We ran the study of a defect (r²SCAN+rVV10, against HSE06's band edges) on mercury in an interstitial position in In<sub>5</sub>SnSb<sub>3</sub>Te in P1 and found that its defect formation energy at mid-gap under the most favorable growth conditions is 1.34 eV and its interstitial E<sub>f</sub> at E<sub>F</sub> = E<sub>g</sub>/2 (elemental chemical potential) is 1.28 eV. We ran the study of a defect (r²SCAN, against HSE06's band edges) on hydrogen in an interstitial position in MgB<sub>9</sub>N in R-3m and found that its defect formation energy at mid-gap under the most favorable growth conditions is 2.14 eV.